At the WC level, the (0001) surface of δ-Al3Ni2 (P-3m1, No. 164) (19.6 Å thick film) (remark: doubtful: it includes the strain energy of another functional's geometry) shows a surface formation energy of 1.83 J m⁻².

According to DFT-PBE, Al replacing Zn in Zn2SSe (P-4m2, No. 115) (+0.5% equibiaxial strain parallel to (001), Al doping level 12.5%) has a lattice parameter a of 3.974 angstrom, a c-axis lattice parameter of 5.651 angstrom, an average distance from the dopant site to its 4 nearest neighbors of 2.405 angstrom and a ΔV_atom/V_atom of 1.702 %.